Computed values

α-PbO2-type GeO2 / derived from first-order quasi-harmonic phonons in HSE06 (with r²SCAN's k-mesh correction) / spread of the thermal expansion among the three axes at 300 K by HSE06 3.3 10⁻⁶/K